Q: What does DFT (r2SCAN) give for a-Ni50Ta50 (non-spin-polarized) (remark: a learned potential made the glass)?
A: The average net Bader charge of Ni is -0.81 e and the average net Bader charge of Ta is 0.81 e.